First-principles data

DFT (r2SCAN) predicts that Pb-site Pd (PdPb) in rock salt PbSe (1 in 16) has a substitution energy of 2.25 eV. PBEsol+DMFT predicts that a film with its surfaces parallel to the (110) planes of MnAl₄ (about 9 Å thick ({210} on the underlying cubic axes), with Ga for the outermost Al) has a largest lasting moment of a d shell in the paramagnet of 2.039 μB and a largest instantaneous moment of a d shell of 2.631 μB. DFT (r2SCAN) gives cubic Ta₃NbCo₁₂ (space group Im-3m) a calculated band gap of 0.00 eV. DFT (PBEsol) predicts that a (001) slab of triclinic NaSO₄ (space group P-1) (11.5 Å film) has a surface energy of 0.21 J/m2. hybrid DFT (HSE06) predicts that a (110) slab of monoclinic Ge₃Se₄ (space group C2/m) (3.6 Å film) (remark: doubtful: it includes the strain energy of another functional's geometry) has a surface energy of 0.22 J/m2. EAM (force field) predicts that cubic FeCoAl₂ (space group Fm-3m) has a volume of 13.2 Å³/atom. DFT (r2SCAN) predicts that a 2D slab of triclinic ScSe₂ (space group P-1) (2 layers) has a calculated smallest direct gap of 1.981 eV. HSE12s predicts that a neutral interstitial N atom (Nᵢ) in triclinic Mo₂NiAl₉ (space group P1) (36-atom cell) has a density of states within about 0.4 eV of the Fermi level of 0.256 states/eV per atom. DFT (PBEsol) gives a (100) slab of tetragonal MgPdAu₆ (space group I4/mmm) (6.0 Å film) a density of states within about 0.2 eV of the Fermi level of 0.357 states/eV per atom. DD-RSH-CAM predicts that a neutral interstitial Li atom (Liᵢ) in trigonal RbGeSbBr₆ (space group P312) (27-atom cell) has a net spin moment of the cell of 1 μB. BEEF-vdW gives the (11-20) surface of CaLaRh4In2 (space group P-6m2) (11.3 Å film) a work function of 3.79 eV. DFT (PBEsol) gives monoclinic Cs₂BaCdHgS₄ (space group Cm) (remark: doubtful) a hole mass (harmonic mean over directions) of 1.494 m_e. SCAN+rVV10 gives monoclinic TiTe₃ (space group P2₁/m) (remark: doubtful: it includes the strain energy of another functional's geometry) a formation energy of -0.55 eV/atom. r2SCAN+rVV10 predicts that orthorhombic Zr₄N (space group Cmce) has a formation energy of -0.87 eV/atom. DFT (r2SCAN) gives Ti-site Zr (ZrTi) in tetragonal Ti₂FePt (space group P4/mmm) (1 in 16) a lattice constant a of 2.881 Å, a lattice constant c of 6.882 Å, a mean distance from the doped site to its 13 nearest neighbours of 2.838 Å and a change in volume per atom of 1.430 %. optB88-vdW gives SrIr4In6 (space group I-42m) a density of states within about 0.4 eV of the Fermi level of 0.638 states/eV per atom. DFT (PBEsol) gives cubic MnHfF₆ (space group Fm-3m) a largest spin moment on one atom of 4.370 μB. hybrid DFT (HSE06) gives a neutral Al monovacancy (VAl) in trigonal BaSrAl₄O₈ (space group P-31m) (42-atom cell) a calculated widest gap near the Fermi level of 3.290 eV, a calculated gap between filled and empty levels of 0.729 eV, a net spin moment of the cell of 3 μB and a largest spin moment on one atom of 0.739 μB. HSE12s predicts that a (001) slab of cubic NiSb₂ (space group Pa-3) (6.2 Å film) (remark: doubtful: it includes the strain energy of another functional's geometry) has a surface energy of 0.52 J/m2. DFT (PBEsol) gives hexagonal Nb₆CuP₂ (space group P-62m) a lattice constant a of 6.818 Å, a lattice constant c of 3.497 Å, a density of 8.055 g/cm³, a mean distance to the nearest neighbour of 2.569 Å and a mean distance from P to its 9 nearest neighbours of 2.651 Å. DFT (PBEsol) gives Y substituting for La in Ba2LaRuO6 (space group R-3) (1 in 4) (remark: not the ground state) a substitution energy of -0.72 eV. PET-MAD-S 1.6 (machine-learned potential) predicts that Si-site Ga (GaSi) (9-fold site) in hexagonal ScRuSi (1 in 9) has a substitution energy of 0.59 eV. DFT (r2SCAN) gives cubic TaO (space group Pm-3m) a formation energy of -2.16 eV/atom. DFT (PBEsol) predicts that a (110) slab of tetragonal Ti₃Nb₂Ru₅ (space group P4/mmm) (4.3 Å film) (remark: doubtful) has a density of states within about 0.2 eV of the Fermi level of 0.679 states/eV per atom.